{"formula": "La4Sb3O4", "sg": "C2", "case": "neutral Sb vacancy (8-fold site), 33-atom cell", "xc": "HSE06", "remark": "doubtful: the average over energy may be far from the value at the Fermi level itself, and can even change the other way", "density of states within about 0.4 eV of the Fermi level [states/eV per atom]": 0.093}
{"formula": "Hf5N5Ti", "sg": "C2/m", "xc": "HSE12s", "density of states within about 0.4 eV of the Fermi level [states/eV per atom]": 0.329}
{"formula": "Al3Cu3Ni2", "sg": "P-62m", "case": "Zn_Al center, 1/9 substitution", "xc": "r2SCAN+SOC", "density of states within about 0.4 eV of the Fermi level [states/eV per atom]": 0.318}
{"formula": "Pt2Si3", "sg": "P63/mmc", "xc": "PBEsol", "density of states within about 0.4 eV of the Fermi level [states/eV per atom]": 0.284}
{"formula": "C15 TiCo2", "sg": "Fd-3m", "case": "Ir substituting for Co, 1 in 16", "xc": "PBEsol", "density of states within about 0.4 eV of the Fermi level [states/eV per atom]": 1.396}
{"formula": "WMo2Al", "sg": "Fm-3m", "case": "Hg substituting for Al, 25% Hg", "xc": "LDA", "density of states within about 0.4 eV of the Fermi level [states/eV per atom]": 0.805}
{"formula": "FeO6Pd2", "case": "atomically thin sheet", "xc": "PBEsol", "density of states within about 0.4 eV of the Fermi level [states/eV per atom]": 0.386, "spin polarisation near the Fermi level [%]": -98.68, "largest spin moment on one atom [μB]": 1.656}
{"formula": "Ga4Pt3RuY2", "sg": "P-4m2", "case": "Y_i^0 center, simulation box of 30 atoms", "xc": "optB88-vdW", "density of states within about 0.4 eV of the Fermi level [states/eV per atom]": 0.452}
{"formula": "CoRh", "sg": "P3m1", "case": "Ag_Rh center (site 5 of 7), doped with 14.3% silver", "xc": "HSE06", "density of states within about 0.4 eV of the Fermi level [states/eV per atom]": 0.440, "spin polarisation near the Fermi level [%]": -34.04, "net spin moment of the cell [μB]": 21.86, "largest spin moment on one atom [μB]": 2.430}
{"formula": "LaNiRhSn2", "sg": "P4/nmm", "case": "Rh_Ni^0 center, simulation box of 30 atoms", "xc": "r2SCAN+rVV10", "density of states within about 0.4 eV of the Fermi level [states/eV per atom]": 0.519}
{"formula": "Ni2PdSn", "sg": "P4/mmm", "case": "Cd_Pd center, 1/8 substitution", "xc": "optPBE-vdW", "remark": "doubtful: the average over energy may be far from the value at the Fermi level itself, and can even change the other way", "density of states within about 0.4 eV of the Fermi level [states/eV per atom]": 0.490}
{"formula": "Ir3Pt3Rh2", "sg": "C222", "xc": "HSE06", "density of states within about 0.4 eV of the Fermi level [states/eV per atom]": 0.874, "shear modulus (Hill average) [GPa]": 159.0, "Young's modulus (Hill average) [GPa]": 410.7, "highest zone-centre vibration of the computed cell [cm⁻¹]": 228.5, "energy of mixing from RhPt3 and RhIr3 in the I4/mmm structure [meV/atom]": 32.08, "Poisson's ratio (Hill average)": 0.292}
{"formula": "N6NbTi3Zr2", "sg": "P3m1", "case": "Ti_Nb^0 center, simulation box of 48 atoms", "xc": "HSE06", "remark": "doubtful: the cells may differ in a second way, such as a distortion that only some of them made, so their differences needn't come from the stated change", "density of states within about 0.4 eV of the Fermi level [states/eV per atom]": 0.314}
{"formula": "CoRh2Sc4Zn", "sg": "R-3m", "case": "La_Sc center (next to 1 Co, 4 Rh, 6 Sc and 3 Zn), 1/16 substitution", "xc": "r2SCAN+SOC", "density of states within about 0.4 eV of the Fermi level [states/eV per atom]": 0.519}
{"formula": "Rh2TaV5", "sg": "P-4m2", "case": "Ta_Rh^0 center, simulation box of 32 atoms", "xc": "r2SCAN", "density of states within about 0.4 eV of the Fermi level [states/eV per atom]": 0.846}
{"formula": "B2 PdCu", "sg": "Pm-3m", "xc": "vdW-DF3-opt1", "remark": "doubtful: the average over energy may be far from the value at the Fermi level itself, and can even change the other way", "density of states within about 0.4 eV of the Fermi level [states/eV per atom]": 1.144}
{"formula": "N6TaTi5", "sg": "C2/m", "xc": "SOGGA", "density of states within about 0.4 eV of the Fermi level [states/eV per atom]": 0.431}
{"formula": "Ti5InBi2", "sg": "C2/c", "xc": "r2SCAN", "density of states within about 0.4 eV of the Fermi level [states/eV per atom]": 0.911}
{"formula": "Pd3Cu5", "sg": "Cmmm", "xc": "HSE06", "density of states within about 0.4 eV of the Fermi level [states/eV per atom]": 0.233}
{"formula": "ZrNi5Zn7", "sg": "C2", "case": "neutral Zn vacancy (next to 4 Ni, 9 Zn and 1 Zr), 26-atom cell", "xc": "HSE06", "density of states within about 0.4 eV of the Fermi level [states/eV per atom]": 0.381}
{"formula": "Au4InP10", "sg": "R3m", "case": "V_P^0 center (site 3 of 4), simulation box of 30 atoms", "xc": "PBEsol", "density of states within about 0.4 eV of the Fermi level [states/eV per atom]": 0.262}
{"formula": "ZrV4Mo", "sg": "F-43m", "case": "neutral Mo vacancy, 24-atom cell", "xc": "LDA", "density of states within about 0.4 eV of the Fermi level [states/eV per atom]": 1.381}
{"formula": "Ga6AlAsSb6", "sg": "R3m", "xc": "EV93", "density of states within about 0.4 eV of the Fermi level [states/eV per atom]": 0.043}
{"formula": "C4NbSiTi2", "sg": "P3m1", "case": "B_C center (next to 3 Si and 1 Ti), 1/16 substitution", "xc": "r2SCAN", "density of states within about 0.4 eV of the Fermi level [states/eV per atom]": 0.308}